DFT results

Ba2PtCu in Amm2 by DFT-r2SCAN => V/N 30.7 Å^3/atom
SrMo6Te6 in P-6, No. 174 by r2SCAN+rVV10 => V/N 26.2 Å^3/atom